Simulation summary

With r²SCAN+rVV10, we obtain for Zn substituting for Nb in Ba2LaNbO6 in C2/m (1 in 4) (remark: doubtful: it includes the strain energy of another functional's geometry) an energy of substitution of 10.96 eV.

With BEEF-vdW, we obtain for rhombohedral Ni₃Mg₅O₈ in R3̄m, #166 a largest single-site spin moment (m_max) of 1.549 μ_B.

Calculations on a free-standing 2D crystal of monoclinic Sb₆SSe₃Te₅ in Cm, #8 (number of layers: 1) with HSE06+D3 yield a calculated direct band gap of 1.260 eV.

With r²SCAN+D4, we obtain for the (110) surface of Ca5Ag4Zn in P4/mmm (10.3 Å film) an electronic DOS in a window of about ±0.2 eV centered on the Fermi energy of 0.751 states/eV per atom.

With r²SCAN, we obtain for the (100) surface of tetragonal AuSrP in I4₁md, #109 (slab thickness = 10.7 Å) a calculated E_gap of 0.00 eV.

With PBEsol, we obtain for Ca substituting for Ag in AgBC4N4 in P-43m (1 in 4) a net spin magnetization integrated over the cell of 1 μ_B and a largest single-site spin moment (m_max) of 0.078 μ_B.

Calculations on a substitutional germanium impurity at the antimony site (Ge_Sb) in rhombohedral Ca₃LiSbO₆ in R3̄c, #167 (1/4 substitution) with HSE06 yield an energy of substitution of 1.74 eV.

With GAM, we obtain for a free-standing 2D crystal of rhombohedral VHf₃Te₈ in R3̄m, #166 (2 monolayers) (remark: doubtful) a largest single-site spin moment (m_max) of 1.935 μ_B.

Calculations on the (100) surface of monoclinic Mo₄W₂TaTi₂ in C2/m, #12 (slab thickness = 6.4 Å) with r²SCAN yield a work function of 4.22 eV.

Calculations on cubic Mo₂Ti in Fd3̄m, #227 with PBEsol yield an electronic DOS in a window of about ±0.4 eV centered on the Fermi energy of 0.683 states/eV per atom.

Calculations on the (11-20) surface of HgSbAs in P3m1 (9.9 Å film) with BEEF-vdW yield an ionization potential of 4.65 eV.

With HSE06, we obtain for a film, in (101̄1) orientation, of GaIn₂Sr₄ (thickness: approx. 14 Å, indexing: ordered cell) a calculated E_gap of 0.00 eV.

With TASK, we obtain for Ba2TbNbO6 in I4/m a largest single-site spin moment (m_max) of 5.812 μ_B.

With SOGGA, we obtain for Cu substituting for Ag in Ca2AgAl7 in P-4m2 (1 in 4) (remark: doubtful: it includes the strain energy of another functional's geometry) an energy of substitution of 0.19 eV.

With SOGGA, we obtain for cubic IrSrSi in P2₁3, #198 an electronic DOS in a window of about ±0.4 eV centered on the Fermi energy of 0.600 states/eV per atom.

With HSE06, we obtain for a substitutional sulfur impurity at the selenium site (S_Se) in a sheet of HgTeSe₂ (1/24 substitution) an E_vac − E_CBM of 3.70 eV.

Calculations on monoclinic Nb₃CN₂ in P2₁, #4 with LDA yield an electronic DOS in a window of about ±0.4 eV centered on the Fermi energy of 0.354 states/eV per atom.

With sX-LDA, we obtain for monoclinic SnPb₄S₂Se₃ in Cm, #8 a calculated direct band gap of 0.317 eV.

With r²SCAN+rVV10, we obtain for a substitutional iron impurity at the molybdenum site (Fe_Mo) (site 1 of 2) in delta-molybdenum mononitride in P6₃mc, #186 (1/16 substitution) an electronic DOS in a window of about ±0.4 eV centered on the Fermi energy of 0.382 states/eV per atom, a spin polarization near the Fermi level of -2.83 %, a net spin magnetization integrated over the cell of 2.03 μ_B and a largest single-site spin moment (m_max) of 2.962 μ_B.

With r²SCAN, we obtain for monoclinic RhIrW in P2₁/m, #11 a formation energy from the elements of -0.27 eV per atom.

With PBEsol, we obtain for the (001) surface of orthorhombic UB₂C (slab thickness = 8.1 Å) a calculated E_gap of 0.00 eV. In the lab, bulk UB2C (β, rhombohedral, R-3m) shows a band gap of 0 eV (a metal, no gap).

With HSE06, we obtain for tetragonal AlW₂V₃ in P4/mmm, #123 a calculated E_gap of 0.00 eV.

With rVV10, we obtain for a free-standing 2D crystal of monoclinic TaInOBr₄ in C2, #5 (2 monolayers) an E_vac − E_CBM of 5.22 eV.

Calculations on trigonal Ni₃Co₈Fe in P3̄1m, #162 with MEAM (force field) yield a C44 of 78.30 GPa, a ν (Hill average) of 0.320, a longitudinal acoustic velocity (polycrystalline average) of 6.095 km s⁻¹, a transverse acoustic velocity vT in polycrystalline form of 3.134 km s⁻¹ and a Debye temperature from elastic wave velocities of 468.4 K.

Calculations on tetragonal PtLaBN in P4/nmm, #129 with PET-OMAD-S (machine-learned potential) yield a formation energy from the elements of -1.10 eV per atom.

With optB88-vdW, we obtain for a substitutional molybdenum impurity at the tantalum site (Mo_Ta) in tetragonal AlNb₂Ta in P4/mmm, #123 (1/8 substitution) (remark: doubtful: it includes the strain energy of another functional's geometry) an energy of substitution of 0.08 eV.

Calculations on the (112̄0) surface of rhombohedral WNbTa₂C₃ in R3m, #160 (slab thickness = 4.6 Å) with HSE06 yield an electronic DOS in a window of about ±0.2 eV centered on the Fermi energy of 0.317 states/eV per atom.

Calculations on the (11-20) surface of Ga3AlP3Sb in R3m (7.9 Å film) with mBEEF (remark: doubtful: it includes the strain energy of another functional's geometry) yield a surface energy per unit area of 0.65 J m⁻².

Calculations on Sc substituting for Mo (next to 5 Se and 1 Te) in NbMo3Se7Te in P1 (1 in 6) with HSE06+D3(BJ) yield an electronic DOS in a window of about ±0.4 eV centered on the Fermi energy of 0.379 states/eV per atom.

Calculations on rhombohedral Zn₇Ag₂Ca₃ in R3̄m, #166 with HSE06 yield a calculated E_gap of 0.00 eV.

With r²SCAN, we obtain for a substitutional gallium impurity at the zinc site (Ga_Zn) in rhombohedral ZnFeO₃ in R3̄, #148 (1/8 substitution) (remark: doubtful: two programs disagree under PBEsol) a spin polarization near the Fermi level of 49.52 %, a net spin magnetization integrated over the cell of 33 μ_B and a largest single-site spin moment (m_max) of 3.941 μ_B.

Calculations on a substitutional selenium impurity at the germanium site (Se_Ge) in scheelite-type zirconium germanate (1/4 substitution) with r²SCAN yield a c-axis lattice parameter of 10.57 angstrom, an average distance from the impurity site to the 4 nearest atoms of 1.869 angstrom and a per-atom volume change ΔV/V0 of 2.101 %.